Computed values

r²SCAN+D3(BJ) run on ordered Hf0.5Ti0.5Te2 (space group P2/m) finished: shortest distance from Ti to another atom = 2.786 Å